Relaxed structures from a DFT study of Be on B's site at the perfect screw dislocation in BN (F-43m)

They can include metastable forms and reference structures, such as a clean host or a free molecule. Learned potentials proposed many of the starting structures, and made any amorphous part.

The defect in the dipole's cell (B287BeN288, net moment 0.9 μB), relaxed in r2SCAN:
576
Lattice="13.5706 -12.5353 1.2763 13.1723 12.5353 -1.2763 0 0 10.2107" pbc="T T T"
N 7.886 5.991 -0.6
B 9.377 6.496 -0.475
N 9.378 8.047 -0.452
N 10.878 3.886 -0.351
N 16.781 6.038 -0.359
B 18.262 6.559 -0.436
N 15.315 3.936 -0.275
B 12.354 4.42 -0.309
B 16.783 4.479 -0.332
N 12.346 5.985 -0.334
B 13.82 6.522 -0.311
N 13.813 8.087 -0.285
B 10.854 8.576 -0.338
B 15.283 8.625 -0.279
N 10.85 10.135 -0.253
N 13.87 1.824 -0.155
B 15.33 2.366 -0.192
N 15.264 10.192 -0.201
B 12.307 10.68 -0.171
N 12.469 -0.291 0.033
N 16.802 -0.265 0.039
B 9.506 0.194 0.011
B 25.101 0.228 0.009
B 2.741 0.287 0.022
B 13.911 0.252 -0.014
B 16.909 -1.789 0.193
N 8.151 -0.386 0.245
B 7.047 0.388 0.245
N 2.707 1.854 0.167
N 11.044 -2.401 0.253
B 4.159 2.4 0.251
N 4.16 3.954 0.341
B 19.949 -3.899 0.517
N 19.96 -2.341 0.481
B 8.083 -1.861 0.48
N 7.129 1.864 0.509
B 22.012 2.329 0.477
N 22.008 3.89 0.507
B 5.638 4.477 0.46
B 7.132 6.532 0.608
B 6.574 -3.899 0.763
N 6.572 -2.335 0.812
B 21.454 -1.879 0.787
N 20.492 1.851 0.758
B 8.65 2.33 0.796
N 8.641 3.892 0.767
B 19.003 4.482 0.813
N 10.122 5.97 0.847
N 19.011 6.032 0.792
N 5.087 -4.416 0.862
N 17.524 3.97 0.937
B 10.13 4.409 0.868
B 11.602 6.499 0.921
B 16.037 6.549 0.94
N 11.598 8.061 0.949
N 21.543 -0.392 0.998
B 20.393 0.375 1.042
B 17.531 2.404 0.997
N 13.101 3.907 0.999
B 14.571 4.445 0.991
N 14.564 6.012 0.965
N 16.031 8.113 0.964
B 13.068 8.599 1.003
B 3.551 -1.805 1.082
N 11.659 1.798 1.081
N 16.075 1.853 1.103
B 13.119 2.338 1.08
N 13.053 10.164 1.083
B 14.51 10.708 1.119
N 25.85 -0.288 1.245
B 16.099 0.274 1.243
N 10.287 -0.32 1.344
N 14.652 -0.265 1.311
N 3.496 -0.232 1.252
B 11.715 0.223 1.268
B 22.893 0.202 1.261
B 0.548 0.258 1.292
B 4.921 0.325 1.333
B 14.703 -1.831 1.434
N 19.138 -0.26 1.414
N 11.863 -10.736 1.469
B 13.321 -10.192 1.471
N 13.247 -2.376 1.472
B 10.297 -1.88 1.526
N 4.905 1.88 1.525
N 13.301 -8.628 1.552
B 14.771 -8.087 1.559
N 14.764 -6.526 1.587
B 11.799 -6.035 1.631
B 16.239 -5.987 1.613
N 11.794 -4.477 1.604
N 16.232 -4.428 1.591
B 13.264 -3.938 1.55
B 17.709 -3.891 1.633
N 17.697 -2.33 1.56
B 19.179 -1.801 1.613
N 22.798 1.775 1.591
B 10.325 -8.124 1.684
N 10.319 -6.565 1.705
N 8.835 -2.42 1.701
B 6.366 2.411 1.71
N 19.213 -6.508 1.761
B 8.828 -3.952 1.772
N 6.388 3.945 1.785
B 7.328 -5.998 1.946
N 20.706 -4.45 1.881
B 21.251 4.437 1.871
N 7.329 -4.443 1.955
N 19.756 3.943 2.038
B 7.886 4.437 1.956
N 7.886 5.991 1.953
B 22.201 -3.959 2.058
N 22.211 -2.422 2.129
B 19.724 2.406 2.111
B 9.376 6.497 2.078
B 18.262 6.557 2.117
N 9.377 8.049 2.101
B 4.335 -3.894 2.198
B 5.786 -1.794 2.247
N 9.427 1.778 2.23
N 10.878 3.886 2.202
B 12.354 4.42 2.243
B 16.783 4.475 2.22
N 12.346 5.985 2.219
N 16.781 6.035 2.195
B 13.82 6.522 2.242
B 10.853 8.577 2.214
N 4.317 -2.324 2.279
B 23.672 -1.882 2.302
N 18.275 1.873 2.292
B 10.896 2.315 2.283
N 15.315 3.934 2.278
N 13.813 8.087 2.268
B 15.283 8.625 2.273
N 10.848 10.137 2.3
N 13.872 1.824 2.398
B 15.33 2.365 2.356
N 15.264 10.192 2.352
B 12.304 10.68 2.382
N 1.299 -0.259 2.528
N 23.663 -0.319 2.481
N 5.696 -0.205 2.532
B 13.909 0.253 2.539
B 18.289 0.315 2.498
N 12.469 -0.291 2.588
N 16.867 -0.24 2.585
B 9.506 0.194 2.564
B 25.094 0.228 2.561
B 2.741 0.287 2.575
N 14.074 -10.709 2.706
B 15.529 -10.165 2.742
B 12.5 -1.858 2.724
B 16.924 -1.807 2.747
N 2.707 1.853 2.72
B 11.096 -10.216 2.819
N 15.516 -8.602 2.825
N 14.011 -4.452 2.838
B 15.483 -3.912 2.832
N 11.045 -2.402 2.806
N 15.463 -2.349 2.756
N 8.151 -0.387 2.798
B 7.047 0.388 2.797
B 4.158 2.4 2.804
N 11.076 -8.649 2.902
B 12.552 -8.113 2.861
B 16.985 -8.063 2.882
N 12.544 -6.551 2.886
N 16.984 -6.506 2.912
B 14.019 -6.013 2.863
B 11.05 -3.957 2.892
N 4.16 3.953 2.894
B 9.572 -6.036 3.028
B 18.464 -5.981 2.989
N 9.573 -4.487 3.006
N 18.463 -4.423 2.972
N 19.955 -2.354 3.039
B 8.083 -1.861 3.033
B 22.015 2.332 3.03
B 5.639 4.476 3.013
B 19.95 -3.91 3.076
N 7.129 1.864 3.062
N 22.009 3.891 3.059
N 8.081 -6.543 3.153
B 7.133 6.53 3.163
B 6.574 -3.9 3.316
B 21.45 -1.875 3.346
N 20.497 1.858 3.311
B 8.651 2.33 3.349
N 8.641 3.892 3.32
N 19.011 6.027 3.344
N 5.087 -4.417 3.415
N 6.572 -2.336 3.365
B 10.13 4.409 3.42
B 19.004 4.475 3.365
N 10.123 5.971 3.4
N 17.529 3.953 3.483
B 14.571 4.444 3.544
N 14.564 6.01 3.518
B 11.602 6.499 3.474
B 16.037 6.547 3.492
N 11.598 8.061 3.501
N 16.031 8.112 3.516
B 3.551 -1.805 3.634
N 21.522 -0.388 3.563
B 20.396 0.389 3.579
N 11.66 1.798 3.634
B 13.12 2.338 3.633
B 17.525 2.395 3.569
N 13.101 3.907 3.552
B 13.068 8.599 3.555
N 13.053 10.165 3.635
N 16.076 1.85 3.659
B 14.51 10.708 3.671
N 25.846 -0.288 3.797
N 3.496 -0.232 3.805
B 11.716 0.223 3.821
B 22.881 0.201 3.815
B 0.546 0.258 3.844
B 16.11 0.282 3.807
N 10.288 -0.32 3.897
N 14.668 -0.263 3.857
N 19.07 -0.213 3.885
B 4.921 0.325 3.885
N 11.86 -10.736 4.021
B 13.319 -10.193 4.023
N 13.251 -2.374 4.024
B 14.708 -1.83 3.987
N 13.301 -8.628 4.105
B 14.77 -8.088 4.112
N 14.764 -6.526 4.14
N 16.233 -4.428 4.144
B 13.265 -3.937 4.103
N 17.693 -2.33 4.111
B 10.298 -1.881 4.079
B 19.159 -1.8 4.146
N 22.798 1.776 4.144
N 4.906 1.88 4.078
B 10.325 -8.124 4.236
B 11.799 -6.034 4.184
B 16.239 -5.989 4.165
N 11.795 -4.476 4.157
B 17.709 -3.897 4.187
N 10.319 -6.565 4.258
N 19.214 -6.51 4.314
B 8.828 -3.953 4.325
N 8.835 -2.421 4.254
B 6.366 2.41 4.263
N 6.388 3.944 4.338
N 20.706 -4.452 4.434
B 21.252 4.439 4.425
B 7.327 -6.001 4.498
N 7.329 -4.445 4.507
B 7.886 4.436 4.509
N 7.887 5.99 4.506
B 22.201 -3.957 4.612
N 19.757 3.945 4.591
B 9.377 6.497 4.63
N 22.208 -2.418 4.684
B 19.726 2.412 4.668
N 16.783 6.031 4.745
B 18.262 6.555 4.669
N 9.378 8.049 4.653
B 4.335 -3.895 4.75
N 4.317 -2.324 4.831
B 5.786 -1.794 4.8
N 9.427 1.778 4.783
B 10.897 2.315 4.835
N 10.878 3.886 4.754
N 15.316 3.932 4.831
B 12.354 4.42 4.796
B 16.784 4.47 4.774
N 12.346 5.985 4.771
B 13.82 6.521 4.795
N 13.813 8.087 4.82
B 10.854 8.577 4.766
B 15.283 8.625 4.825
B 23.67 -1.88 4.856
N 18.273 1.881 4.852
B 15.329 2.366 4.915
N 10.849 10.137 4.852
N 15.264 10.192 4.904
B 12.305 10.68 4.934
N 23.656 -0.318 5.036
N 13.874 1.823 4.951
N 1.299 -0.259 5.08
N 12.474 -0.291 5.139
N 5.696 -0.205 5.085
N 16.864 -0.236 5.136
B 9.506 0.193 5.117
B 25.09 0.229 5.114
B 2.741 0.287 5.128
B 13.916 0.254 5.093
B 18.286 0.323 5.06
N 14.073 -10.71 5.258
B 15.529 -10.165 5.295
N 15.464 -2.348 5.308
B 12.502 -1.857 5.277
B 16.922 -1.806 5.304
N 2.707 1.854 5.272
B 11.095 -10.216 5.372
N 15.516 -8.603 5.378
B 12.552 -8.113 5.413
B 16.985 -8.063 5.434
N 12.544 -6.551 5.439
B 14.019 -6.012 5.415
N 14.012 -4.451 5.391
B 11.05 -3.957 5.444
B 15.483 -3.912 5.386
N 11.046 -2.401 5.358
N 8.151 -0.387 5.351
B 7.047 0.388 5.35
B 4.158 2.4 5.357
N 4.16 3.954 5.447
N 11.076 -8.649 5.454
N 16.984 -6.506 5.465
B 18.465 -5.981 5.542
N 18.463 -4.422 5.524
B 9.572 -6.035 5.581
N 9.573 -4.487 5.558
B 19.949 -3.907 5.626
N 19.95 -2.342 5.58
B 8.083 -1.861 5.585
N 7.13 1.863 5.614
B 22.018 2.333 5.583
N 22.011 3.892 5.612
B 5.639 4.476 5.566
N 8.082 -6.542 5.706
B 7.133 6.53 5.714
B 6.574 -3.9 5.868
N 6.571 -2.337 5.917
B 21.45 -1.871 5.904
N 20.503 1.861 5.856
B 8.651 2.33 5.901
N 8.641 3.892 5.872
B 19.005 4.478 5.919
N 19.011 6.029 5.897
N 5.087 -4.418 5.967
N 17.529 3.957 6.037
B 10.13 4.409 5.973
N 10.123 5.97 5.952
B 11.602 6.499 6.026
B 16.037 6.548 6.044
B 20.4 0.397 6.132
B 17.528 2.4 6.132
N 13.101 3.907 6.104
B 14.571 4.444 6.098
N 14.564 6.011 6.07
N 11.598 8.061 6.053
N 16.031 8.112 6.067
B 13.068 8.599 6.107
B 3.551 -1.805 6.187
N 21.521 -0.385 6.151
N 11.66 1.797 6.186
N 16.078 1.853 6.215
B 13.12 2.338 6.187
N 13.054 10.165 6.187
B 14.51 10.708 6.224
N 25.846 -0.288 6.348
N 10.288 -0.32 6.449
N 14.669 -0.262 6.41
N 3.496 -0.232 6.357
N 19.063 -0.201 6.393
B 11.717 0.223 6.373
B 22.884 0.204 6.376
B 0.546 0.258 6.396
B 4.921 0.325 6.438
B 16.112 0.284 6.369
B 14.709 -1.829 6.542
N 11.86 -10.736 6.574
B 13.319 -10.193 6.575
N 13.251 -2.374 6.577
B 10.298 -1.88 6.631
N 4.906 1.88 6.631
N 13.301 -8.628 6.657
B 14.77 -8.088 6.664
N 14.764 -6.526 6.692
B 11.799 -6.034 6.736
B 16.239 -5.988 6.718
N 11.795 -4.476 6.709
N 16.233 -4.427 6.696
B 13.266 -3.936 6.656
B 17.71 -3.896 6.74
N 17.692 -2.326 6.66
B 19.155 -1.794 6.687
N 22.801 1.777 6.697
B 10.326 -8.123 6.789
N 10.319 -6.565 6.81
N 8.835 -2.42 6.806
B 6.366 2.41 6.815
N 19.214 -6.509 6.867
B 8.828 -3.952 6.877
N 6.388 3.945 6.891
N 20.707 -4.451 6.984
B 21.253 4.44 6.979
B 7.328 -6 7.051
N 7.329 -4.445 7.06
N 19.759 3.949 7.144
B 7.886 4.437 7.061
N 7.886 5.991 7.058
B 22.203 -3.959 7.163
N 22.213 -2.422 7.236
B 19.728 2.415 7.225
B 9.377 6.496 7.183
B 18.262 6.559 7.222
N 9.379 8.046 7.205
B 4.335 -3.895 7.303
N 9.427 1.778 7.335
N 10.878 3.886 7.307
B 12.354 4.42 7.349
B 16.783 4.479 7.327
N 12.346 5.985 7.324
N 16.781 6.038 7.296
B 13.82 6.522 7.347
B 10.855 8.576 7.319
N 4.317 -2.324 7.383
B 23.675 -1.881 7.408
B 5.786 -1.794 7.352
N 18.278 1.888 7.403
B 10.896 2.315 7.388
N 15.315 3.935 7.383
N 13.813 8.087 7.372
B 15.283 8.625 7.378
N 10.851 10.136 7.404
N 13.872 1.824 7.504
B 15.331 2.365 7.473
N 15.264 10.192 7.457
B 12.307 10.68 7.486
N 1.3 -0.259 7.632
N 23.665 -0.318 7.589
N 5.696 -0.205 7.637
B 13.914 0.253 7.647
B 18.3 0.325 7.618
N 12.47 -0.291 7.689
N 16.87 -0.233 7.691
B 9.507 0.194 7.669
B 25.095 0.229 7.666
B 2.741 0.287 7.68
N 14.073 -10.709 7.811
B 15.529 -10.165 7.847
B 12.5 -1.857 7.829
N 2.707 1.854 7.825
B 11.096 -10.215 7.925
N 15.516 -8.602 7.931
N 14.012 -4.451 7.944
B 15.483 -3.91 7.939
N 11.045 -2.401 7.911
N 15.464 -2.346 7.861
B 16.924 -1.8 7.859
N 8.151 -0.386 7.903
B 7.047 0.388 7.902
B 4.158 2.4 7.909
N 11.077 -8.648 8.007
B 12.552 -8.112 7.966
B 16.985 -8.063 7.987
N 12.545 -6.551 7.991
N 16.984 -6.505 8.017
B 14.019 -6.012 7.968
B 11.05 -3.957 7.997
N 4.16 3.954 7.999
B 9.573 -6.034 8.133
B 18.465 -5.979 8.095
N 9.573 -4.486 8.111
N 18.463 -4.419 8.075
N 19.957 -2.35 8.129
B 8.083 -1.861 8.138
B 22.017 2.334 8.136
B 5.638 4.477 8.118
B 19.95 -3.906 8.176
N 7.129 1.864 8.167
N 22.013 3.894 8.165
N 8.082 -6.54 8.259
B 7.132 6.532 8.267
B 6.575 -3.899 8.421
N 20.514 1.861 8.4
N 8.641 3.892 8.425
N 19.012 6.035 8.449
N 5.087 -4.416 8.519
N 6.572 -2.335 8.47
B 21.458 -1.876 8.456
B 8.651 2.33 8.454
B 10.13 4.409 8.526
B 19.005 4.484 8.472
N 10.123 5.97 8.505
N 17.525 3.976 8.581
N 14.564 6.012 8.623
B 11.602 6.499 8.579
B 16.037 6.549 8.597
N 11.598 8.061 8.606
N 16.031 8.113 8.621
B 3.551 -1.805 8.739
N 21.551 -0.392 8.713
B 20.416 0.388 8.66
N 11.659 1.798 8.739
B 13.119 2.338 8.739
B 17.531 2.42 8.688
N 13.101 3.907 8.657
B 14.571 4.446 8.65
B 13.068 8.599 8.66
N 13.054 10.165 8.74
N 16.077 1.855 8.768
B 14.51 10.708 8.777
N 25.85 -0.288 8.9
N 3.497 -0.232 8.91
N 19.124 -0.215 8.88
B 11.715 0.223 8.925
B 22.899 0.203 8.934
B 0.548 0.258 8.948
B 16.114 0.274 8.937
N 10.287 -0.32 9.001
N 14.658 -0.262 8.956
B 4.921 0.325 8.99
N 11.861 -10.736 9.127
B 13.32 -10.192 9.128
N 13.248 -2.375 9.129
B 14.704 -1.83 9.095
N 13.301 -8.628 9.21
B 14.771 -8.087 9.217
N 14.764 -6.526 9.245
N 16.233 -4.425 9.248
B 13.264 -3.937 9.209
N 17.692 -2.318 9.209
B 10.297 -1.88 9.184
B 19.155 -1.767 9.22
N 4.906 1.88 9.183
B 10.326 -8.122 9.342
B 11.799 -6.034 9.289
B 16.239 -5.986 9.271
N 11.794 -4.476 9.262
B 17.711 -3.887 9.291
N 22.802 1.777 9.252
N 10.32 -6.564 9.363
N 19.213 -6.508 9.419
B 8.828 -3.951 9.43
N 8.835 -2.419 9.359
B 6.366 2.411 9.368
N 6.388 3.945 9.443
N 20.707 -4.45 9.537
B 21.253 4.445 9.531
B 7.328 -5.997 9.604
N 7.33 -4.442 9.612
B 7.886 4.437 9.614
B 22.204 -3.962 9.715
N 19.769 3.961 9.694
N 22.216 -2.429 9.786
B 19.709 2.426 9.778
B 4.336 -3.894 9.856
N 4.317 -2.323 9.936
B 5.786 -1.793 9.905
N 9.427 1.778 9.888
N 18.276 1.968 9.931
B 10.896 2.315 9.941
B 23.678 -1.884 9.96
N 23.677 -0.318 10.142
N 1.3 -0.259 10.185
N 5.696 -0.204 10.19
Be 18.304 0.335 10.175
N 14.074 -10.709 10.363
B 15.529 -10.165 10.4
N 15.454 -2.36 10.415
B 12.5 -1.858 10.382
B 11.097 -10.215 10.479
N 15.517 -8.602 10.483
B 12.552 -8.112 10.519
B 16.986 -8.062 10.539
N 12.544 -6.552 10.544
B 14.018 -6.013 10.521
N 14.009 -4.455 10.496
B 11.05 -3.957 10.55
B 15.479 -3.912 10.491
N 11.077 -8.648 10.56
N 16.985 -6.505 10.57
B 18.465 -5.977 10.646
N 18.463 -4.417 10.627
B 9.573 -6.033 10.686
N 9.574 -4.485 10.664
N 8.085 -6.537 10.811
